At the DFT-HSE06 level, KCuCrCl6 (space group C2) shows a calculated min. direct gap of 2.86 eV.
At the DFT-r2SCAN level, Fe2VGa (space group P4/mmm) shows a g(E_F) of 0.38 per eV per atom.
According to DFT-r2SCAN, MgAuZnGa (space group R3m) has a size of the Zn NMR quadrupolar coupling C_Q of 1.07 MHz, a highest Zn NQR frequency of 0.322 MHz, an electric field gradient V_zz at Ga of 6.70 ×10²¹ V/m², an EFG asymmetry parameter η at the Ga site of 0.00, a size of the Ga NMR quadrupolar coupling C_Q of 27.7 MHz and a highest Ga NQR frequency of 13.9 MHz.
According to DFT-r2SCAN, Pd5AuZn4 (space group P4/mmm) has a formation enthalpy of -0.52 eV atom⁻¹.
According to DFT-r2SCAN, YScNi2 (space group Amm2) has a ⟨q_Bader⟩(Y) of 1.49 e, a ⟨q_Bader⟩(Sc) of 1.46 e and a ⟨q_Bader⟩(Ni) of -1.48 e.
According to DFT-r2SCAN, PdCu5 (space group C2/m) has a bulk modulus B_0 of 167 GPa.
According to DFT-HSE06, Ag3MoI2Cl6 (space group C2/m) has a calculated energy gap for one spin direction of 1.82 eV.
According to DFT-r2SCAN, Ba2Zn2P2O (space group C2/m) has an effective mass of electrons of 0.34 m0.
At the r2SCAN shifted to the HSE06 gap level, RbY(SO4)2 (space group P2/c) shows a threshold energy for direct absorption of 1 per micrometer of 7.93 eV, a calculated offset of the absorption onset above the band gap of 0.08 eV, a threshold energy for direct absorption of 10 per micrometer of 8.00 eV, a direct contribution to the absorption coefficient at 589 nm of 0.00 per μm and an ideal solar conversion efficiency of a 0.5 micron thick PV cell without phonon-assisted absorption of 0.0 %.
According to DFT-r2SCAN, La8Ni2Ir (space group C2/m) has a volume per atom of 32.0 Å^3/atom.
According to DFT-r2SCAN, Hf3Ga2Al4 (space group C2/m) has an imaginary part of the interband dielectric function at 3 eV of 19 and an imaginary part of the interband dielectric function at 5 eV of 11.
At the DFT-r2SCAN level, Ta6CoRh5 (space group Immm) shows a volume per atom of 15.4 Å^3/atom.